Computed values

4H-SiC, chlorine–nitrogen complex (ClC–NC), 4H polytype, charge +1, spin 1/2, on the hexagonal site of C and the hexagonal site of C, about C1 symmetry, nucleus: Si with 4 C at 1.88 to 1.90 Å and 1 Si at 2.64 Å, 2.64 Å from the atom with the most spin; DD-PBE0 on HSE06 geometries (remark: the isotropic part lacks core polarization); ²⁹Si Fermi contact term -22.4 MHz; anisotropic HF interaction constant b for ²⁹Si (defined by A∥ = a + 2b) -1.49 MHz